formula & symmetry & case & functional & remark & highest phonon wavenumber at q = 0 (without LO–TO splitting) [cm-1] & experiment \\
\hline
cubic VNiSi & F$\bar{4}$3m, #216 & - & SevenNet-0 (machine-learned potential) & without LO-TO splitting & 325 & - \\
InH2Cl & P6/mmm & - & PET-OMAD-S (machine-learned potential) & without LO-TO splitting & 825 & - \\
tetragonal Sn$_{2}$STe & P4/mmm, #123 & - & CHGNet 0.3.0 (machine-learned potential) & without LO-TO splitting & 87 & - \\
alpha-As & - & uniaxial strain ∥ [1$\bar{1}$00]: +1.2% & SevenNet-l3i5+D3(BJ) (machine-learned potential) & without LO-TO splitting & 232 & unstrained As (R-3m): highest zone-centre phonon 257 cm⁻¹ (A1g mode, crystalline arsenic, Raman) \\